DFT results

[the study of doping limits (r²SCAN+rVV10, against HSE06's band edges)] Be1 Cu2 Sn1 Te4 (No. 82): n-type doping limit below the CBM = 0.33 eV, EF − EV at the p-type doping limit = -0.19 eV
[r2SCAN] Ba8Sr7Bi8PdIn8O48 (P1), (010) surface (remark: may be polar): E_surf = 1.0 J/m²
[r2SCAN] (131)-oriented Co1 Si2 Tb1 surface (No. 63) (remark: on (131), with the saddle 0.31 eV below the gas): Ea(NH3(g) dissociative adsorption, r2SCAN) = 0.00 eV
[vdW-DF-cx] ordered Ta1.5Nb0.5Se (No. 99): magnetic moment = 0.0 Bohr magnetons per atom